## m-ZrO2, oxygen–zirconium divacancy, charge -1, spin 1/2, on the O site with 3 Zr at a mean 2.09 Å, about C1 symmetry, nucleus: Zr with 7 O at 2.04 to 2.28 Å, 4.55 Å from the atom with the most spin
DD-PBE0 on HSE06 geometries results
remark: this charge is never the stable one; the isotropic part is numerically unsure by about 3 MHz; the isotropic part lacks core polarization
⁹¹Zr isotropic hyperfine coupling constant: -1.48 MHz